RbLiTeCl6 (P312) was studied in DD-PBE0, where its calculated widest gap near the Fermi level equals 5.341 eV and its calculated gap between filled and empty levels equals 5.341 eV.

K2SrZn2S4 (C2/m, #12) was studied in r2SCAN+rVV10, where its calculated widest gap near the Fermi level equals 2.584 eV and its calculated gap between filled and empty levels equals 2.584 eV.

Ge substituting for Ta in Li7TaO6 (R3) (1 in 4) was studied in HSE06, where its calculated widest gap near the Fermi level equals 5.128 eV, its calculated gap between filled and empty levels equals 0.703 eV, its net spin moment of the cell equals 1 μB and its largest spin moment on one atom equals 0.197 μB.

Within GW (G₀W₀@HSE06), SrRuOsO6 (P312, #149) (remark: doubtful) is found to have a calculated widest gap near the Fermi level of 1.438 eV and a calculated gap between filled and empty levels of 1.438 eV.

Within PBEsol, a neutral Al-on-Se antisite in AlSeO4F (P-1, #2) (calculated in a cell of 28 atoms) is found to have a calculated widest gap near the Fermi level of 2.626 eV and a calculated gap between filled and empty levels of 0.277 eV.

Within DD-RSH-CAM, La2Se3 (R-3c, #167) is found to have a calculated widest gap near the Fermi level of 3.395 eV and a calculated gap between filled and empty levels of 3.395 eV. Experimentally, La2Se3 (I-43d) has a band gap of 2.3 eV.

Within r2SCAN-L, Ca2VO3 (Immm, #71) is found to have a calculated widest gap near the Fermi level of 1.932 eV and a calculated gap between filled and empty levels of 1.932 eV.

S-site Te (site 3 of 3) in RbTlS5 (Cm, #8) (substituted fraction x = 1/20) was studied in HISS, where its calculated widest gap near the Fermi level equals 2.695 eV and its calculated gap between filled and empty levels equals 2.695 eV.

Within HSE06, Mg-site Si in rock-salt MgSe (Fm-3m, #225) (substituted fraction x = 1/27) is found to have a calculated widest gap near the Fermi level of 2.192 eV and a calculated gap between filled and empty levels of 2.192 eV. In experiments on undoped MgSe (zinc blende, F-43m), the band gap is 4.05 eV (300 K).

A neutral Sb vacancy (site 3 of 3) in Ga6AlSb7 (R3) (28-atom cell) was studied in HSE06 (remark: doubtful), where its calculated widest gap near the Fermi level equals 0.737 eV, its net spin moment of the cell equals 0.500 μB and its largest spin moment on one atom equals 0.049 μB.

Within PBEsol, a neutral Al-on-In antisite (site 2 of 2) in ScIn2AlO6 (R3, #146) (calculated in a cell of 40 atoms) is found to have a calculated widest gap near the Fermi level of 2.873 eV and a calculated gap between filled and empty levels of 2.873 eV.

Within r2SCAN0, Ga-site Zn in BaSrGa4O8 (Imm2, #44) (substituted fraction x = 1/8) (remark: doubtful) is found to have a calculated widest gap near the Fermi level of 3.554 eV.